Computed values

Q: What does ωB97M-V//ωB97X-D3(BJ) give for Br atom elimination from SnOBr2 upon gas-phase electron capture to leave the SnOBr⁻ anion (remark: not checked against measurements)?
A: The thermochemical threshold energy at 0 K is -1.05 eV.

Task: estimate the r²SCAN-D4//ωB97X-D3(BJ) result for the electron-impact fragmentation of NbCl5(NH3) gas into the cation NbCl4(NH3)⁺ and the atomic anion Cl⁻ (remark: not checked against measurements).
Answer: thermochemical threshold energy at 0 K 6.75 eV

Q: What does PBE0-D3(BJ)//ωB97X-D3(BJ) give for the gas-phase dissociative ionization e⁻ + PH(NMe2) → P(NMe2)⁺ + H + 2 e⁻ (remark: not checked against measurements)?
A: The thermochemical threshold energy at 0 K is 10.00 eV.

Q: What does CCSD(T)//ωB97X-D3(BJ) give for the gas-phase ion-pair formation e⁻ + HfF3(NH2) → HfF2(NH2)⁺ + F⁻ + e⁻ (remark: not checked against measurements)?
A: The thermochemical threshold energy at 0 K is 10.77 eV.

Task: estimate the B2GP-PLYP-D3(BJ)//ωB97X-D3(BJ) result for I atom elimination from TiI2 upon gas-phase electron capture to leave the TiI⁻ anion (remark: not checked against measurements).
Answer: thermochemical threshold energy at 0 K 2.43 eV

Task: estimate the B2GP-PLYP-D3(BJ)//ωB97X-D3(BJ) result for the gas-phase dissociative ionization e⁻ + 1-C6H12 → nPr + allyl⁺ + 2 e⁻ (parent molecule: 1-hexene, allyl: allyl radical) (remark: this method's mean absolute error is over its lab check's limit).
Answer: thermochemical threshold energy at 0 K 11.03 eV

Q: What does CCSD(T)//ωB97X-D3(BJ) give for dissociative ionization of gaseous FeF(CO)2 to FeF(CO)⁺ + CO + 2e⁻ by electron impact (remark: not checked against measurements; a ground state's spin is unsure; spin-contaminated)?
A: The thermochemical threshold energy at 0 K is 8.60 eV.

Task: estimate the ωB97M-V//ωB97X-D3(BJ) result for the gas-phase dissociative electron attachment e⁻ + Nb(vinyl)F4 → NbF4⁻ + C2H3 (remark: not checked against measurements).
Answer: thermochemical threshold energy at 0 K 1.01 eV

Task: estimate the r²SCAN-D4//ωB97X-D3(BJ) result for the dissociative attachment process e + PI3 → I⁻ + PI2 in the gas phase (remark: not checked against measurements).
Answer: thermochemical threshold energy at 0 K -1.20 eV

Q: What does B2GP-PLYP-D3(BJ)//ωB97X-D3(BJ) give for dissociative ionization of gaseous MoOF4 into MoOF3 + F⁺ + 2 e⁻ by electron impact (remark: not checked against measurements)?
A: The thermochemical threshold energy at 0 K is 21.82 eV.

Q: What does PBE0-D3(BJ)//ωB97X-D3(BJ) give for the gas-phase dissociative ionization e⁻ + AlH2(OtBu) → AlH(OtBu)⁺ (rearranged) + H + 2 e⁻ (remark: not checked against measurements)?
A: The thermochemical threshold energy at 0 K is 9.99 eV.

Q: What does ωB97M-V//ωB97X-D3(BJ) give for dissociative ionization of gaseous CF3CHFCHF2 to CF3CHF⁺ + CHF2 + 2e⁻ by electron impact (parent molecule: 1,1,1,2,3,3-hexafluoropropane)?
A: The thermochemical threshold energy at 0 K is 13.46 eV.

Task: estimate the CCSD(T)//ωB97X-D3(BJ) result for the gas-phase dissociative electron attachment e⁻ + TeCl(NEtMe) → TeCl⁻ + NEtMe (remark: not checked against measurements).
Answer: thermochemical threshold energy at 0 K -0.30 eV

Task: estimate the B2GP-PLYP-D3(BJ)//ωB97X-D3(BJ) result for e + BH3(PH3) → H + BH2(PH3)+ + 2e (dissociative ionization, gas phase) (remark: not checked against measurements).
Answer: thermochemical threshold energy at 0 K 10.41 eV

Q: What does ωB97M-V//ωB97X-D3(BJ) give for the gas-phase ion-pair formation e⁻ + Mo(NtBu)Me2 → Mo(NtBu)Me⁺ + CH3⁻ + e⁻ (remark: not checked against measurements)?
A: The thermochemical threshold energy at 0 K is 8.99 eV.

Task: estimate the PBE0-D3(BJ)//ωB97X-D3(BJ) result for the gas-phase dissociative ionization e⁻ + GeMe3(NSi2H6) → GeMe2(NSi2H6) + CH3⁺ + 2 e⁻ (remark: not checked against measurements).
Answer: thermochemical threshold energy at 0 K 13.32 eV

Q: What does ωB97M-V//ωB97X-D3(BJ) give for the dissociative attachment process e + IrF5 → F⁻ + IrF4 in the gas phase (remark: not checked against measurements; includes a large, rough spin-orbit shift)?
A: The thermochemical threshold energy at 0 K is -1.46 eV.

Task: estimate the r²SCAN-D4//ωB97X-D3(BJ) result for the gas-phase dissociative electron attachment e⁻ + Mo(cod)(CO)4 → Mo(cod)(CO)3⁻ + CO (cod: 1,5-cyclooctadiene) (remark: not checked against measurements).
Answer: thermochemical threshold energy at 0 K 0.10 eV

Task: estimate the PBE0-D3(BJ)//ωB97X-D3(BJ) result for the gas-phase dissociative electron attachment e⁻ + InMe(NCO) → InMe + NCO⁻ (remark: not checked against measurements).
Answer: thermochemical threshold energy at 0 K -0.76 eV

Task: estimate the PBE0-D3(BJ)//ωB97X-D3(BJ) result for the gas-phase dissociative electron attachment e⁻ + nPrNH2 → nPr⁻ + NH2 (parent molecule: propylamine) (remark: not checked against measurements).
Answer: thermochemical threshold energy at 0 K 3.68 eV

Task: estimate the B2GP-PLYP-D3(BJ)//ωB97X-D3(BJ) result for the gas-phase dissociative ionization e⁻ + MoF2Cl → MoF2⁺ + Cl + 2 e⁻ (remark: not checked against measurements).
Answer: thermochemical threshold energy at 0 K 12.91 eV

Q: What does PBE0-D3(BJ)//ωB97X-D3(BJ) give for the gas-phase ion-pair formation e⁻ + NiO(OH) → NiO⁺ + OH⁻ + e⁻ (remark: not checked against measurements)?
A: The thermochemical threshold energy at 0 K is 11.00 eV.

Task: estimate the B2GP-PLYP-D3(BJ)//ωB97X-D3(BJ) result for the gas-phase dissociative electron attachment e⁻ + CHCl=CHCl → CHClCCl⁻ (as loosely held pieces) + H (parent molecule: (Z)-1,2-dichloroethylene) (remark: not checked against measurements).
Answer: thermochemical threshold energy at 0 K 1.60 eV

Task: estimate the B2GP-PLYP-D3(BJ)//ωB97X-D3(BJ) result for the gas-phase ion-pair formation e⁻ + TiCpF → TiF⁺ + Cp⁻ + e⁻ (remark: not checked against measurements).
Answer: thermochemical threshold energy at 0 K 9.58 eV